Task: estimate the r²SCAN+rVV10 result for tetragonal zinc metaborate (No. 82).
Answer: bulk elastic modulus 204 GPa

Q: What does DFT-r2SCAN give for monoclinic CdSnO2(OH)2 (No. 8)?
A: The bulk elastic modulus is 81 GPa.

Task: estimate the DFT-r2SCAN result for rhombohedral BiRhO3 (No. 161).
Answer: bulk elastic modulus 147 GPa

Q: What does r²SCAN+rVV10 give for CaHg3Cd3O6(OH)Cl (Cm)?
A: The bulk elastic modulus is 37 GPa.

Task: estimate the DFT-r2SCAN result for delafossite silver aluminate (No. 166).
Answer: bulk elastic modulus 175 GPa

Q: What does r²SCAN+rVV10 give for trigonal GeSiO4 (No. 152)?
A: The bulk elastic modulus is 46 GPa.

Task: estimate the DFT-r2SCAN result for Sc2PbC MAX phase.
Answer: bulk elastic modulus 94 GPa

Task: estimate the DFT-r2SCAN result for triclinic TiMoGa2Ge2 (No. 1).
Answer: bulk elastic modulus 144 GPa